First-principles data

HSE run on 3C-carborundum (No. 216), Au at the Si position (Au(Si)), 3C polytype, charge 0, spin 3/2, about Td symmetry, nucleus: Si with 4 C at 1.88 to 1.89 Å, 6.18 Å from the atom with the most spin, mean of 12 alike (remark: the isotropic part lacks core polarization) finished: ²⁹Si HFC Axx (principal value of smallest magnitude) = -0.22 MHz, median-magnitude eigenvalue of A(²⁹Si) = -0.28 MHz, largest-magnitude principal component of A(²⁹Si) = -1.19 MHz
HSE run on wurtzite aluminium nitride, B-Y pair (B(Al)–Y(Al)), charge +1, spin 1/2, about Cs symmetry, nucleus: Al with 4 N at 1.87 to 1.89 Å, 4.61 Å from the atom with the most spin, mean of 2 alike (remark: the isotropic part lacks core polarization) finished: a_iso(²⁷Al) = 3.30 MHz, ²⁷Al anisotropic hyperfine constant b (A∥ = a + 2b) = 1.17 MHz
r²SCAN molecular dynamics run on clean TiN(100) surface, one impact of a neutral 25 eV F atom, 0° incidence (along the surface normal), flight line 1.08 Å from N at the top and 1.12 Å from Ti 0.2 Å beneath the top, slab temperature 0 K, depth = distance below the highest host atom, negative if above (remark: one trajectory, not a mean) finished: instantaneous depth of the bombarding particle 0.5 fs into the trajectory = -2.71 Å, instantaneous depth of the bombarding particle 4.3 fs into the trajectory = -2.08 Å, instantaneous depth of the bombarding particle 8 fs into the trajectory = -1.45 Å, instantaneous depth of the bombarding particle 11.9 fs into the trajectory = -0.83 Å, instantaneous depth of the bombarding particle 14.8 fs into the trajectory = -0.49 Å, instantaneous depth of the bombarding particle 18.8 fs into the trajectory = -0.22 Å
PBEsol on r²SCAN+rVV10 geometries run on perovskite cell of 8 SrTiO3 units with co-substitution of 2 Sr by Nd and 2 Ti by Al, Cm structure, one quasi-random supercell, no external stress, pseudo-cubic axes a, b, c from shortest to longest (remark: not checked against measurements) finished: mean Z*aa(Ti) = 6.95 e, bb component of the Born effective charge tensor averaged over Ti sites = 6.50 e, mean Z*cc(Ti) = 6.50 e, mean Z*aa(Al) = 3.00 e, bb component of the Born effective charge tensor averaged over Al sites = 3.89 e, mean Z*cc(Al) = 3.89 e
r²SCAN+rVV10 run on short-circuited asymmetric capacitor of tetragonal BaTiO3 (001) (P4mm) on SrRuO3(001) with SrO termination, topped by Al(001), 17 cation planes thick, ending in TiO2, cubic perovskite SrRuO3 and fcc Al strained to fit the film, abrupt single-domain model, polarized away from the top interface, reached by spontaneous reversal from the opposite polarity, planes counted from the interface that the polarization points away from (remark: not checked against measurements; an electrode reconstructed) finished: out-of-plane polar cation–anion displacement in cation layer 7 = 0.16 Å, out-of-plane polar cation–anion displacement in cation layer 8 = 0.14 Å, out-of-plane polar cation–anion displacement in cation layer 9 = 0.15 Å, out-of-plane polar cation–anion displacement in cation layer 10 = 0.14 Å, out-of-plane polar cation–anion displacement in cation layer 11 = 0.15 Å, out-of-plane polar cation–anion displacement in cation layer 12 = 0.14 Å
r²SCAN+rVV10 with HSE06 band edges run on antimonselite (diantimony triselenide), Au at the Sb position (Au(Sb)), Wyckoff position 4c, 6-fold coordinated by Se, mean distance 2.95 Å, elemental reservoirs (remark: not checked against measurements) finished: defect formation energy with EF halfway between the VBM and CBM = 1.19 eV, favoured charge state with the Fermi energy at the middle of the band gap = -1 e
r²SCAN run on zinc-blende gallium monophosphide, Te-H pair (Te(P)–H(i)), charge 0, atom: P with 4 Ga at 2.34 to 2.36 Å, 2.9 Å from the defect finished: ground-state q_Bader(P) = -0.80 e, Bader charge difference Δq of P (defective minus pristine crystal) = 0.00 e
r²SCAN+rVV10 run on hydroxylated α-cristobalite SiO2(101) (single silanols, 4.9 OH/nm²), band of the skeletal bend at CH bonded to two C and Mg (the lower in wavenumber of 2 such; 2 modes per cell) at the reacting site after the step O-SiMe3* + MgCp2 → O-Mg(C5H5)* + Si(C5H5)Me3 (earlier: SiMe3(NMe2) binds at O-H and loses NMe2 as HNMe2), cell area 1.6 nm² (remark: such values missed their lab check in r2SCAN+rVV10; the product may have lower forms) finished: mean harmonic wavenumber weighted by IR intensity = 648 cm⁻¹, ν̃_harm with H replaced by ²H = 559 cm⁻¹
optB88-vdW//rev-vdW-DF2 run on the reaction Si2H6* → 2 SiH3* on Si-terminated PtSi(011) (axes b < a < c) precovered with 17.7 Pt per nm², 1.58 nm² cell (remark: the same calculation in rev-vdW-DF2 missed its lab check on clean surfaces' barriers; a bond is so stretched that an adsorbate may be little more than its pieces; only an estimate, as no saddle converged; a reactant or product has no intact minimum) finished: Ea,rev (from separately adsorbed products) = 3.20 eV
r²SCAN+rVV10 run on otherwise H-covered Si(110), band of the bend of SiH bonded to three Si (mixed with the bend of SiH bonded to Ge and two Si; one mode per cell) beside the reacting site before the step SiH2Cl2(g) → SiHCl2* + H* (at two bonded surface atoms (bare Ge and bare Ge)), 1.3 nm² cell finished: weight of the assigned motion in the band = 75 %
detailed balance with unit sticking on r²SCAN+rVV10//rev-vdW-DF2 run on Al(C2H5)2(dmap) adsorbed on Al-terminated NiAl(100), dmap: 1-dimethylamino-2-propoxide (remark: the same calculation in rev-vdW-DF2 missed its lab check on binding energies) finished: desorption rate constant at 200 °C, log10(k/s⁻¹) = -6.7, desorption rate constant at 300 °C, log10(k/s⁻¹) = -2.2, desorption rate constant at 400 °C, log10(k/s⁻¹) = 1.0
r²SCAN run on Si3Ge (P-4m2) with a substitutional Bi concentration of 3.8×10²⁰/cm³ (3.12% of Ge lattice sites), ordered alloy, neutral dopants in a periodic supercell, undoped r2SCAN lattice parameters, without SOC (remark: not checked against measurements) finished: rms electron–impurity matrix element times supercell volume at momentum transfer 0.57 Å⁻¹, 0.21 eV from the band edge = 52 eV Å³
LAK on r²SCAN geometries run on MgZnO2 (Pmc21) with Sb replacing 6.25% of the Mg atoms, i.e. 1.3×10²¹ Sb atoms per cm³, ordered alloy, periodic neutral dopants, undoped r2SCAN lattice parameters, site sym. m, w/o SOC (remark: not checked against measurements; another form is close in energy, and other methods may prefer it) finished: theoretical lowest in-gap impurity band centre, E − E_VBM = 0.09 eV, theoretical bottom of the lowest-lying impurity band within the bandgap, relative to the VBM = 0.04 eV, theoretical E_top − E_VBM of the lowest in-gap impurity band = 0.13 eV, occupation of the lowest dopant-induced band in the gap = 100 %, localization on Sb of the lowest impurity band in the gap = 0.0 %, share on Sb's neighbours of the lowest impurity band in the gap = 19 %
r²SCAN+rVV10 run on silicon-rich hydrogenated amorphous silicon nitride (SiN:H) with 13% H (modelled as Si52N56H16), reaction Si-Si + H2 → Si-H + H-Si of one molecule with one Si-Si bond, at one 2.37 Å bond picked as typical, with the attacked Si bonded to 1 H, 2 N and 1 Si, and the leaving Si to 2 N and 2 Si at angles of 105°, 115° and 124° to the bond, before the molecule comes (remark: the glass is a bond-switching model) finished: Bader charge on Si at the site of attack = 2.29 e, partial charge (Bader) on the leaving Si = 1.63 e
TASK run on interstitial O near the interface of HfO2/SiO2 on Si(110), 0.9 Å into the amorphous SiO2 from interface 3, the second interface of SiO2 with HfO2, bonded to 1 Hf + 1 O + 1 Si at charge 0, bonded to 1 Hf + 1 Si at charge -2 (remark: one site in one model; one charge is only metastable; includes a wider rearrangement of the stack; not converged with the cell's size; the same calculation in HSE06 missed its lab check) finished: defect level (0/-2) above EV of silicon = -0.77 eV
r²SCAN run on monoclinic hafnium(IV) oxide, Sn-Cu pair (Sn(Hf)–Cu(i)), charge state +1 (remark: such values missed their lab check, which had only other elements) finished: defect-induced change in the 4f binding energy of one hafnium atom 3.0 Å from the center of the defect (initial-state model, relative to the perfect crystal) = 0.19 eV, defect-induced change in the 4f binding energy of one hafnium atom 3.1 Å from the center of the defect (initial-state model, relative to the perfect crystal) = 0.11 eV, defect-induced change in the 4f binding energy of one hafnium atom 3.3 Å from the center of the defect (initial-state model, relative to the perfect crystal) = 0.25 eV, defect-induced change in the 4f binding energy of one hafnium atom 3.7 Å from the center of the defect (initial-state model, relative to the perfect crystal) = 0.29 eV